Simulation summary

GB diffusion of Zn in the Σ5 (210)[001] symmetric tilt GB of fcc Ir by GGA-PBEsol (remark: the same calculation in r2SCAN missed its lab check) → E_m of the substitutional Zn–Ir vacancy pair along [001] 1.60 eV, E_m of the substitutional Zn–Ir vacancy pair along [1-20] 2.12 eV, Zn interstitial(cy) migration barrier along [001] 1.69 eV, Zn interstitial(cy) migration barrier along [1-20] 2.45 eV